r²SCAN predicts that La2C2Cl [C2/c] has a states at the Fermi level per eV per atom of its element (La 5d) of 0.31, a states at the Fermi level per eV per atom of its element (La 4f) of 0.072, a states at the Fermi level per eV per atom of its element (C 2p) of 0.21 and a states at the Fermi level per eV per atom of its element (Cl 3p) of 0.011.

r²SCAN predicts that cubic Ni2CoAl [F-43m] has a states at the Fermi level per eV per atom of its element (Ni 3d) of 1.02, a states at the Fermi level per eV per atom of its element (Co 3d) of 0.92 and a states at the Fermi level per eV per atom of its element (Al 3p) of 0.30.

r²SCAN predicts that orthorhombic ScGe3 [Cmcm] has a states at the Fermi level per eV per atom of its element (Sc 3d) of 0.46, a states at the Fermi level per eV per atom of its element (Ge 4s) of 0.024 and a states at the Fermi level per eV per atom of its element (Ge 4p) of 0.23.

r²SCAN gives LaRh2SbAs [P4/nmm] a states at the Fermi level per eV per atom of its element (La 5d) of 0.57, a states at the Fermi level per eV per atom of its element (La 4f) of 0.092, a states at the Fermi level per eV per atom of its element (Rh 4d) of 0.57, a states at the Fermi level per eV per atom of its element (Sb 5s) of 0.016, a states at the Fermi level per eV per atom of its element (Sb 5p) of 0.39 and a states at the Fermi level per eV per atom of its element (As 4s) of 0.061.

r²SCAN predicts that tetragonal Zr4RhZn [I422] has a states at the Fermi level per eV per atom of its element (Zr 4d) of 1.04, a states at the Fermi level per eV per atom of its element (Rh 4d) of 0.29 and a states at the Fermi level per eV per atom of its element (Zn 3d) of 0.022.

r²SCAN gives tetragonal HfZr2TiCu2 [P4mm] a states at the Fermi level per eV per atom of its element (Hf 5d) of 0.38, a states at the Fermi level per eV per atom of its element (Zr 4d) of 0.60, a states at the Fermi level per eV per atom of its element (Ti 3d) of 0.62 and a states at the Fermi level per eV per atom of its element (Cu 3d) of 0.069.

r²SCAN predicts that Ti6WRh5 [Cmmm] has a states at the Fermi level per eV per atom of its element (Ti 3d) of 0.98, a states at the Fermi level per eV per atom of its element (W 5d) of 0.25 and a states at the Fermi level per eV per atom of its element (Rh 4d) of 0.75.

r²SCAN predicts that orthorhombic CaPt2In5 [Immm] has a states at the Fermi level per eV per atom of its element (Ca 3d) of 0.20, a states at the Fermi level per eV per atom of its element (Pt 5d) of 0.18, a states at the Fermi level per eV per atom of its element (In 5s) of 0.047 and a states at the Fermi level per eV per atom of its element (In 5p) of 0.26.

r²SCAN gives triclinic Fe4Ni5Pt3 [P-1] a states at the Fermi level per eV per atom of its element (Fe 3d) of 0.69, a states at the Fermi level per eV per atom of its element (Ni 3d) of 0.77 and a states at the Fermi level per eV per atom of its element (Pt 5d) of 0.33.

r2SCAN+rVV10 predicts that orthorhombic CaIn2Bi2 [Cmcm] has a states at the Fermi level per eV per atom of its element (Ca 3d) of 0.27, a states at the Fermi level per eV per atom of its element (In 5s) of 0.14, a states at the Fermi level per eV per atom of its element (In 5p) of 0.22, a states at the Fermi level per eV per atom of its element (Bi 6s) of 0.024 and a states at the Fermi level per eV per atom of its element (Bi 6p) of 0.50.

r²SCAN gives hexagonal Mn6Si2B [P-62m] a states at the Fermi level per eV per atom of its element (Mn 3d) of 0.50, a states at the Fermi level per eV per atom of its element (Si 3p) of 0.20 and a states at the Fermi level per eV per atom of its element (B 2p) of 0.16.

r²SCAN predicts that monoclinic BaLaAu2 [P21/m] has a states at the Fermi level per eV per atom of its element (Ba 5d) of 0.96, a states at the Fermi level per eV per atom of its element (La 5d) of 1.42, a states at the Fermi level per eV per atom of its element (La 4f) of 0.15 and a states at the Fermi level per eV per atom of its element (Au 5d) of 0.052.